Computed values

At the rev-vdW-DF2 level, an ordered monolayer of the alcohol C4H10O (R-OH → RO* + H*, R = butyl, H* on a surface anion) on wurtzite ZnO, clean (10$\bar{1}$0) surface (3-molecule cell, 4.47 molecules/nm²) (remark: this kind of calculation missed its lab check; protons moved, so the layer isn't quite the equation's product) shows a ML thickness (top atom of uncoated substrate to top atom of film, leaving out H) of 5.1 Å.
According to PBEsol, cobalt as a solute on the (111) face of rhodium metal in Fm$\bar{3}$m ((332) vicinal, no reconstruction, step B (close-packed, triangular microfacet), 12.3 Å terraces, 1 Co/8.0 Å of step) (remark: the same calculation in r2SCAN+rVV10 missed its lab check) has an energetic preference for the best step site over the best terrace site (positive for accumulation at steps) of 0.14 eV, a change in step line energy upon Co segregation from the terrace to the step edge of -17 meV/Å, a log10 of the step-to-terrace site occupancy ratio (most stable site of each, dilute Boltzmann estimate at 25 °C) of 2.3, a log10 of the step-to-terrace site occupancy ratio (most stable site of each, dilute Boltzmann estimate at 200 °C) of 1.5 and a log10 of the step-to-terrace site occupancy ratio (most stable site of each, dilute Boltzmann estimate at 400 °C) of 1.0.
At the r²SCAN level, a Ga atom (neighbours O at 1.85, 1.87, 1.88 and 2.24 Å; H at 1.71 Å; nearest metal In at 3.02 Å; 1.71 Å from the defect) at an O vacancy holding two H (charge 0; as two H on metals; the missing O was bonded to 1 In and 2 Ga; nearest metals Ga at 2.1 Å, In at 2.1 Å, Ga at 2.4 Å, Ga at 3.2 Å and In at 3.7 Å) in a-In–Ga–Zn–O with cation ratio In:Ga:Zn = 3:2:1 (remark: not checked against measurements; a learned potential made the glass; with the core hole its sign may differ) shows a ΔE$_B$(Ga 1s, initial state) with respect to the pristine-film Ga average of 0.16 eV and a Ga 1s BE shift (initial state only, same atom, defective minus pristine) of 0.18 eV.
At the r²SCAN level, substitutional Sb on the P site at the In-core 30° Shockley partial in indium(III) phosphide in F$\bar{4}$3m (Burgers vector 1/6⟨112⟩, line along ⟨110⟩, glide plane (111), core structure: glide set, with its core atoms paired along the line, one defect per 16.7 Å of line) shows a distance between Sb and its closest neighboring atom at the core, charge 0 of 2.75 Å, a Löwdin charge on Sb at the dislocation core in charge state 0 of -0.03 e, a lowest-energy site to core center distance (q = 0) of 3.6 Å and a ΔV/V (Voronoi) of its most favorable site in the clean core (q = 0) of 3.9 %.